With LDA, we obtain for a neutral nickel-on-tellurium antisite in NiTe2 (Pa-3) (24-atom cell) (remark: doubtful) a M_tot per cell of 0.000 μ_B and a largest on-site spin moment of 0.000 μ_B.